First-principles data

formula & space group & case & experiment & functional & remark & result \\
\hline
Ta$_5$Mn$_4$Co & P4/mmm, tetragonal & - & - & PBEsol+SOC & - & density of electronic states g(E) within roughly 0.2 eV on either side of the Fermi level 0.436 states/eV per atom; maximum atom-resolved spin moment 1.205 μB; magnitude of the largest atomic orbital magnetic moment 0.094 μB \\
Y2PdGe & P21/m & - & - & v2-sregTM & - & density of electronic states g(E) within roughly 0.2 eV on either side of the Fermi level 0.362 states/eV per atom \\
rock-salt CoO & Fm-3m & -1.6% biaxial strain in the (110) plane & unstrained CoO (rock salt, Fm-3m): ordered moment = 3.8 μB (for Co) & SOGGA & not the ground state & density of electronic states g(E) within roughly 0.2 eV on either side of the Fermi level 1.862 states/eV per atom; mean magnitude of the group velocity on the Fermi surface 1.442 10⁵ m/s; spin polarisation near the Fermi level -70.22 %; maximum atom-resolved spin moment 2.400 μB; total energy per atom referenced to zero strain -1.878 meV/atom; mean biaxial stress (tension positive) 0.805 GPa \\
Eu$_3$MgPt$_4$ & P4/mmm, tetragonal & - & - & HSE06 & doubtful & density of electronic states g(E) within roughly 0.2 eV on either side of the Fermi level 0.308 states/eV per atom \\